r2SCAN+rVV10 gives monolayer In$_{2}$Se$_{3}$ with the α-In$_{2}$Se$_{3}$-type structure (at +2% biaxial strain, uniform polarization reversal at fixed lattice, starting with the fourfold metal below and sixfold above, s is the path length over all atoms) (remark: not checked against measurements) an electrostatic potential difference Δφ at reaction coordinate s = 0.27 Å, vacuum above minus below of -1.33 V, an electrostatic potential difference Δφ at reaction coordinate s = 0.55 Å, vacuum above minus below of -1.28 V, an electrostatic potential difference Δφ at reaction coordinate s = 0.83 Å, vacuum above minus below of -1.21 V, an electrostatic potential difference Δφ at reaction coordinate s = 1.12 Å, vacuum above minus below of -1.12 V, an electrostatic potential difference Δφ at reaction coordinate s = 1.4 Å, vacuum above minus below of -0.97 V and an electrostatic potential difference Δφ at reaction coordinate s = 1.69 Å, vacuum above minus below of -0.79 V.